Computed values

Sc2Zn3Zr3 in Immm was studied in r2SCAN, where its electric field gradient (EFG) Vzz at scandium nuclei equals 3.30 ×10²¹ V/m², its EFG asymmetry parameter η at the Sc site equals 0.39, its magnitude of e²qQ/h at the Sc site equals 17.6 MHz and its position of the highest-frequency peak in the scandium NQR spectrum equals 3.70 MHz. Ag5Bi2F12 in C2/m was studied in r2SCAN, where its calculated dE_g^dir/d ln V equals 1.14 eV, its d ln μ/d ln V of the magnetic moment μ equals 0.01 and its hydrostatic bulk modulus equals 56.1 GPa. Within r2SCAN+rVV10 shifted to the HSE06 gap, Ac2LiNaTe4 in P2/m is found to have a calculated absorption onset energy minus bandgap of 0.69 eV, an absorption threshold for vertical transitions at α = 10 μm⁻¹ of 2.85 eV, a 589 nm absorption coefficient due to k-conserving transitions of 0.00 per μm and a limiting efficiency of a 0.5-micrometre-thick solar cell based on the direct absorption spectrum of 6.0 %. Within r2SCAN+rVV10, Br3CdFTl2 in Immm is found to have a mean atomic volume of 28.7 Å³ per atom. Within r2SCAN, Zr2FeGa8 in P4/mmm is found to have an electric field gradient (EFG) Vzz at zirconium nuclei of -1.28 ×10²¹ V/m², an EFG asymmetry parameter η at the Zr site of 0.00, a magnitude of e²qQ/h at the Zr site of 5.45 MHz, a position of the highest-frequency peak in the zirconium NQR spectrum of 1.63 MHz, an electric field gradient (EFG) Vzz at iron nuclei of 1.51 ×10²¹ V/m² and an EFG asymmetry parameter η at the Fe site of 0.00. Within r2SCAN, AsLaNi in P63/mmc is found to have a free-carrier plasma energy without interband screening of 2.46 eV, a lowest of the three principal unscreened plasma energies of 1.66 eV, a lowest plasmon energy of 14.21 eV, a fraction of incident sunlight absorbed by an opaque specimen of 55 %, a VLT (10 nm film) of 31 % and a spectral extent of optical hyperbolicity of 0.14 eV. Within r2SCAN+SOC, AgF6KZr in P312 is found to have a spin-orbit-induced spin splitting in the valence band of 0.00 meV and a spin-splitting energy ΔE (CB) of 0.00 meV. Within r2SCAN, AgAu8Zn2 in C2/m is found to have a dNN(Au–Zn) of 2.71 Å and a dNN(Ag–Au) of 2.82 Å. InOSc3 in Cmcm was studied in r2SCAN (remark: metallic, and in good metals electrons carry most of the heat), where its bulk modulus divided by modulus of rigidity equals 1.46, its speed of sound (longitudinal) equals 6.22 km s⁻¹, its shear-wave speed cs equals 3.72 km s⁻¹, its mean sound speed equals 4.12 km s⁻¹, its ΘD equals 467 K and its lower limit of lattice thermal conductivity equals 1.1 W m⁻¹ K⁻¹. Within r2SCAN, Ga6MnTb2 in Fm-3m is found to have a real part ε1 of the complex permittivity for 633 nm light of 6.2 and an optical dielectric constant (imaginary part, 633 nm) of 26. GaSnSr in P63/mmc was studied in r2SCAN, where its Sr 4d partial density of states at the Fermi level per eV per Sr atom equals 0.19, its Ga 4s partial density of states at the Fermi level per eV per Ga atom equals 0.059, its Ga 4p partial density of states at the Fermi level per eV per Ga atom equals 0.11, its Sn 5s partial density of states at the Fermi level per eV per Sn atom equals 0.011 and its Sn 5p partial density of states at the Fermi level per eV per Sn atom equals 0.11. Cl8Ga2NaRb in R-3 was studied in r2SCAN+rVV10, where its electron DOS effective mass equals 0.57 m_0, its Nc at 300 K equals 1.1e+19 cm⁻³, its splitting between the lowest and second-lowest conduction bands equals 0.64 eV, its hole effective mass equals 14 m_0, its density-of-states mass md* for holes equals 20 m_0 and its Nv at 300 K equals 2.2e+21 cm⁻³. Ba2InPtSr6 in Fm-3m was studied in r2SCAN, where its magnetic moment equals 0.03 Bohr magnetons per atom. Within r2SCAN, β-Cl2Cu5O8Se2 is found to have an effective hole mass along a direction 8° from the a axis of 7.7 m_0, a hole effective mass at 8° from the normal to the ab plane of 24 m_0 and a hole effective mass along the b axis of 31 m_0. Li2Mg2NaO6Sb in C2/m was studied in r2SCAN, where its me* along b equals 0.45 m_0, its electron mass 4° off the a-axis equals 0.46 m_0 and its electron effective mass me* at 4° from the (001) normal equals 0.55 m_0. Within r2SCAN, Ag2Se6TaV2 in C2/m is found to have an electric field gradient (EFG) Vzz at silver nuclei of -3.11 ×10²¹ V/m², an EFG asymmetry parameter η at the Ag site of 0.80, an electric field gradient (EFG) Vzz at tantalum nuclei of 9.83 ×10²¹ V/m², an EFG asymmetry parameter η at the Ta site of 0.57, a magnitude of e²qQ/h at the Ta site of 754 MHz and a position of the highest-frequency peak in the tantalum NQR spectrum of 156 MHz.